First-principles data

At the HSE06 hybrid DFT level, an As-on-Ga substitution in wurtzite GaN (P6_3mc, no. 186) (+1 charge state, S = 1/2, near-C3v symmetry) (remark: this charge is never the stable one) shows a summed spin population Σρ(As) of 0.19 electrons, a summed spin population Σρ(Ga) of 0.05 electrons and a summed spin population Σρ(N) of 0.76 electrons. According to HSE06 hybrid DFT, the As-vacancy pair (As_{Si}–Va_{Si}) in 4H-SiC (4H, q = -2, S = 1/2, Si(k)–Si(k) sites, approx. C1 symmetry) has a summed spin population Σρ(As) of 0.00 electrons, a summed spin population Σρ(C) of 0.96 electrons and a summed spin population Σρ(Si) of 0.04 electrons. At the DD-PBE0 on HSE06 geometries level, an As-on-Si substitution in α-quartz SiO2 (q = 0, S = 1/2, approximately C2 symmetry) (remark: this charge is never the stable one) shows a summed spin population Σρ(As) of 0.41 electrons, a summed spin population Σρ(O) of 0.58 electrons and a summed spin population Σρ(Si) of 0.01 electrons. According to DD-PBE0 on HSE06 geometries, an As-on-O substitution in monoclinic ZrO2 (+2 charge state, spin-1/2, at the O site with 3 Zr neighbors at an average distance of 2.09 Å, near-C1 symmetry) (remark: this charge is never the stable one) has a summed spin population Σρ(As) of 0.51 electrons, a summed spin population Σρ(O) of 0.32 electrons and a summed spin population Σρ(Zr) of 0.17 electrons. According to HSE06 hybrid DFT, a P-on-Ga substitution in zinc-blende GaAs (F-43m, no. 216) (+1 charge state, S = 1/2, near-C3v symmetry) has a summed spin population Σρ(As) of 0.74 electrons, a summed spin population Σρ(Ga) of 0.18 electrons and a summed spin population Σρ(P) of 0.08 electrons. According to r2SCAN on HSE06 geometries, an As-on-Hf substitution in monoclinic HfO2 (P2_1/c, no. 14) (q = 0, S = 1/2, approximately C1 symmetry) (remark: this charge is never the stable one) has a summed spin population Σρ(As) of 0.33 electrons, a summed spin population Σρ(Hf) of 0.02 electrons and a summed spin population Σρ(O) of 0.65 electrons.